At the r2SCAN meta-GGA level, the hafnium chromium carbide Hf2Cr2C3 (C2/m) shows a rigidity modulus of 145 GPa and a Young modulus of 349 GPa.
According to r2SCAN meta-GGA, the calcium magnesium silicide Ca5Mg4Si4 (I4/m) has a formation enthalpy of -0.4 eV atom⁻¹.
According to r2SCAN meta-GGA, Ga3Al4SbAs4P2 (Imm2) has a cell volume per atom of 23 Å3/atom.
At the r2SCAN meta-GGA level, the cobalt hafnium germanide Co2HfGe (Fm-3m) shows a magnetic moment per atom of 0.5 μB per atom.
According to r2SCAN meta-GGA, Mg63Zn8GeN48 (P3) has a formation enthalpy of -0.8 eV atom⁻¹.
According to r2SCAN meta-GGA, the palladium oxide PdO2 (Pbcn) has a formation enthalpy of -0.4 eV atom⁻¹.
At the r2SCAN meta-GGA level, Na4Cu2Te2S (Cmcm) shows a cell volume per atom of 28 Å3/atom.
According to r2SCAN meta-GGA, BaCaLa6Cu4N8 (Amm2) has a density ρ of 6.50 g/cm³, a formation energy with respect to competing phases of 38 meV atom⁻¹, a crystal binding energy relative to isolated atoms of 5.13 eV atom⁻¹ and a D(EF) of 0.21 per eV per atom.
According to r2SCAN meta-GGA, the calcium aluminum carbide CaAl2C2 (P-3m1) has a formation enthalpy of -0.4 eV atom⁻¹.
At the r2SCAN meta-GGA level, the (11-23) surface of LaMg2Ni9 (R-3m) shows a surface energy of 1.9 J m⁻².
According to r2SCAN meta-GGA, a (001)-oriented surface of intermetallic YAu3 (Pmmn) has a vacuum work function of 4.3 eV.
According to HSE06 without dispersion (on r²SCAN+rVV10's structures), GeSeS (P21/c) (scheme: MBD-FI, parts: layers) has an E_exf (HSE06, no dispersion) of -1.4 meV/Å^2.
At the r²SCAN+U level, the copper gold vanadium oxide CuAu2V3O12 (C2/c) shows a cell volume per atom of 15 Å3/atom.
At the RPBE level, the (0001) surface of Ni6Cd2TlSn2 (R-3m) (remark: relaxed again to a volume 8% larger than its try's) shows a DFT-RPBE adsorption energy E_ads of H of 0.50 eV.
At the r2SCAN meta-GGA level, a (122)-oriented surface of TiTaFeCoAs2 (Pmn21) (ISPIN = 1) (remark: may be polar) shows a surface energy of 2.3 J m⁻².
According to r²SCAN+rVV10, Nd2SeS2 (Pnma) (remark: 4f moments left out) has a magnetic moment per atom of 0.0 μB per atom.
At the r2SCAN meta-GGA level, Hf2Zr3Ge5 (R-3m) shows a magnetic moment per atom of 0.0 μB per atom.
At the r2SCAN meta-GGA level, the manganese cobalt aluminum arsenide Mn2Co4AlAs (I41/amd) shows a maximum local magnetic moment of 3.16 Bohr magnetons, a μ0M of 1.27 T, a Fermi-level spin polarization magnitude of 92 % and a min(E_non-FM) − EFM of 153 meV per magnetic atom.
At the HSE06 hybrid DFT level, Na2ZnSiO4 (Pc) shows a calculated electronic band gap of 5.2 eV.
At the r²SCAN+rVV10 level, Mg2SnTe2I2 (P-3m1) shows a formation enthalpy of -0.9 eV atom⁻¹.
At the HSE06 hybrid DFT level, GdHg15Be4AsSe19 (P1) shows a calculated Eg^dir of 0.91 eV.
According to r²SCAN+rVV10, Rb6CuZnNb3Te12 (P-1) has a calculated electronic band gap of 1.2 eV.
At the r2SCAN meta-GGA level, Sc4Hf4Hg3PbB12 (P3m1) shows a mean surface energy of the equilibrium morphology of 0.88 J m⁻², a relative area of the most exposed facet family in the Wulff construction of 72 %, an equilibrium crystal shape (ECS) flatness of 5.42, an elongation of the Wulff shape of 1, a Wulff crystal sphericity of 0.60 and a 5 nm particle formation energy of -0.664 eV atom⁻¹.
At the r2SCAN meta-GGA level, Ce3CdAlS7 (P63) shows a formation enthalpy of -1.9 eV atom⁻¹.